Computed values

In4 Pt1 Yb1 (space group #63) by r2SCAN => computed VBM–CBM gap 0.00 eV